DFT results

When La3NiGa (C2/m) is calculated with r2SCAN (remark: metallic, and in good metals electrons carry most of the heat), the bulk-to-shear modulus ratio is 3.45, the compressional wave velocity is 3.01 km/s, the transverse sound velocity is 1.38 km/s, the average speed of sound is 1.55 km/s, the T_Debye is 155 K and the κ_L,min is 0.36 W/m·K.

We ran r²SCAN+U on CaMgVF6 (P-31c) and found that its calculated energy band gap is 2.9 eV.